Simulation summary

With rSCAN, we obtain for TlBaO6I (P312) a formation enthalpy of -1.30 eV atom⁻¹. Calculations on CuPd2Ta (P4/mmm) with RPA@r2SCAN yield a formation enthalpy of -0.29 eV atom⁻¹. With optB86b-vdW, we obtain for TiZr2Si2 (P4/mbm) (remark: doubtful: it includes the strain energy of another functional's geometry) a formation enthalpy of -0.86 eV atom⁻¹. Calculations on W2S (C2/m) with DFT-PBEsol yield a formation enthalpy of -0.10 eV atom⁻¹. Calculations on Cd6Sn2Se6TeS (Imm2) with PET-OMat-S (machine-learned potential) yield a formation enthalpy of -0.43 eV atom⁻¹. With r2SCAN+rVV10, we obtain for In2Sr6O (Fm-3m) a formation enthalpy of -0.92 eV atom⁻¹. With DFT-PBEsol, we obtain for MgPb4SeTe4 (I4/mmm) a formation enthalpy of -0.47 eV atom⁻¹. With MS2, we obtain for Ba2HFBr2 (P-4m2) a formation enthalpy of -2.45 eV atom⁻¹. With DFT-r2SCAN, we obtain for CoAu2NiIn (P3m1) (remark: doubtful: it includes the strain energy of another functional's geometry) a formation enthalpy of 0.23 eV atom⁻¹. Calculations on TeAs2 (P-3m1) with DFT-r2SCAN (remark: doubtful: it includes the strain energy of another functional's geometry) yield a formation enthalpy of 0.06 eV atom⁻¹. Calculations on NiPt4Fe5 (Pmmm) with MS1 (remark: doubtful: it includes the strain energy of another functional's geometry) yield a formation enthalpy of -0.30 eV atom⁻¹. With TM, we obtain for InYOSe2 (P4/nmm) (remark: doubtful: it includes the strain energy of another functional's geometry) a formation enthalpy of -1.87 eV atom⁻¹. With rev-vdW-DF2, we obtain for Sr2N (R-3m) a formation enthalpy of -0.70 eV atom⁻¹. With DFT-PBEsol, we obtain for AlGaAu2Y (P4/nmm) a formation enthalpy of -0.71 eV atom⁻¹. Calculations on CoNiZrHf (F-43m) with DFT-PBEsol yield a formation enthalpy of -0.37 eV atom⁻¹. With WC, we obtain for PbHgS2 (P3m1) a formation enthalpy of -0.43 eV atom⁻¹. With DFT-PBEsol, we obtain for Sn2InSb3 (Cmcm) a formation enthalpy of -0.03 eV atom⁻¹. Calculations on FeTiO3 (R-3c) with SOGGA (remark: not the ground state) yield a formation enthalpy of -1.92 eV atom⁻¹. In experiments on FeTiO3 (R-3), the formation enthalpy is -1235.5 kJ/mol (298 K). With PET-OMat-S (machine-learned potential), we obtain for HfCs2Cl4Br2 (C2/m) a formation enthalpy of -2.08 eV atom⁻¹. With DFT-r2SCAN, we obtain for NiGeO3 (R32) (R32 ordering, 88% unlike pairs) (remark: not the ground state) a formation enthalpy of -1.50 eV atom⁻¹. With MACE-MPA-0 (machine-learned potential), we obtain for Hf3Pb2CaO9 (Cmmm) a formation enthalpy of -2.94 eV atom⁻¹. With DFT-r2SCAN, we obtain for SnSrS3 (Cmcm) a formation enthalpy of -1.27 eV atom⁻¹. Calculations on V2Nb2C3N (R-3m) with DFT-PBEsol yield a formation enthalpy of -0.69 eV atom⁻¹. Calculations on ZnPd3Ca4 (Pmm2) with OFR2 (remark: doubtful: it includes the strain energy of another functional's geometry) yield a formation enthalpy of -0.55 eV atom⁻¹. With SevenNet-0 (machine-learned potential), we obtain for CuRh2Zr3 (P4/mmm) a formation enthalpy of -0.51 eV atom⁻¹. Calculations on RhIrMoW (Pmmm) with OFR2 yield a formation enthalpy of -0.25 eV atom⁻¹. Calculations on Ga6Ca2SiGe (Amm2) with DFT (LDA) yield a formation enthalpy of -0.35 eV atom⁻¹. With DFT-PBEsol, we obtain for La2SbSe (Fd-3m) a formation enthalpy of -1.64 eV atom⁻¹. Calculations on RuCo2Nb3Si3 (P3m1) with MS1 (remark: doubtful: it includes the strain energy of another functional's geometry) yield a formation enthalpy of -0.23 eV atom⁻¹. With DFT (LDA), we obtain for Au3AgSb (C2/c) (remark: doubtful: it includes the strain energy of another functional's geometry) a formation enthalpy of 0.03 eV atom⁻¹. Calculations on ordered Mg0.375Zn0.625S (R3m) with DFT-PBEsol yield a formation enthalpy of -1.02 eV atom⁻¹. Calculations on Hf3TiFe2 (Amm2) with rVV10 (remark: doubtful: it includes the strain energy of another functional's geometry) yield a formation enthalpy of -0.13 eV atom⁻¹.